Calculated properties

1. triclinic C11H10BrF3N2O3S (P-1, no. 2): r²SCAN+rVV10 mean Bader charge (C) 0.34 e, mean Bader charge (H) 0.13 e, mean Bader charge (O) -1.40 e, mean Bader charge (N) -1.28 e, mean Bader charge (S) 3.52 e, mean Bader charge (Br) 0.27 e
2. rhombohedral Fe8Ta3Ti (R3m, no. 160): r2SCAN mean Bader charge (Ti) 1.35 e, mean Bader charge (Ta) 0.81 e, mean Bader charge (Fe) -0.47 e
3. monoclinic Br3ClTc (Cc, no. 9): r²SCAN+rVV10 mean Bader charge (Tc) 1.44 e, mean Bader charge (Br) -0.34 e, mean Bader charge (Cl) -0.42 e
4. monoclinic Ca3N4 (C2/m, no. 12): r2SCAN mean Bader charge (Ca) 1.43 e, mean Bader charge (N) -1.07 e
5. orthorhombic GaSn3Y4 (Pmm2, no. 25): r2SCAN mean Bader charge (Y) 1.54 e, mean Bader charge (Ga) -1.43 e, mean Bader charge (Sn) -1.58 e
6. cubic Cu7Mn (Fm-3m, no. 225): r2SCAN mean Bader charge (Mn) 0.66 e, mean Bader charge (Cu) -0.09 e
7. ZrTiGe (P-62m): r2SCAN mean Bader charge (Zr) 1.17 e, mean Bader charge (Ti) 0.94 e, mean Bader charge (Ge) -2.10 e
8. tetragonal Pd9Ti2Zn (P4/mmm, no. 123): r2SCAN mean Bader charge (Ti) 1.59 e, mean Bader charge (Pd) -0.41 e, mean Bader charge (Zn) 0.52 e
9. hexagonal Nb3S6Sn (P6322, no. 182): r2SCAN mean Bader charge (Sn) 1.20 e, mean Bader charge (Nb) 1.60 e, mean Bader charge (S) -1.00 e
10. tetragonal Gd4O7Se3Si2 (I41/amd, no. 141): r2SCAN mean Bader charge (Gd) 2.08 e, mean Bader charge (Si) 3.31 e, mean Bader charge (O) -1.60 e, mean Bader charge (Se) -1.24 e
11. Ga2SnBi2 (P4/mbm): r²SCAN+rVV10 mean Bader charge (Ga) 0.08 e, mean Bader charge (Sn) 0.12 e, mean Bader charge (Bi) -0.14 e
12. triclinic S5Tl3 (P-1, no. 2): r²SCAN+rVV10 mean Bader charge (Tl) 0.62 e, mean Bader charge (S) -0.37 e
13. monoclinic C12H8BrFO (Cc, no. 9): r²SCAN+rVV10 mean Bader charge (C) 0.11 e, mean Bader charge (H) 0.09 e, mean Bader charge (O) -1.19 e, mean Bader charge (Br) -0.10 e, mean Bader charge (F) -0.70 e
14. orthorhombic Au8In2Mg (Immm, no. 71): r2SCAN mean Bader charge (Mg) 1.65 e, mean Bader charge (Au) -0.42 e, mean Bader charge (In) 0.86 e
15. Cs2RbTl3Cl6 (C2/m): r²SCAN+rVV10 mean Bader charge (Cs) 0.85 e, mean Bader charge (Rb) 0.85 e, mean Bader charge (Tl) 0.73 e, mean Bader charge (Cl) -0.79 e
16. hexagonal C2RhSTi4 (P-6m2, no. 187): r2SCAN mean Bader charge (Ti) 1.62 e, mean Bader charge (Rh) -1.17 e, mean Bader charge (C) -2.01 e, mean Bader charge (S) -1.29 e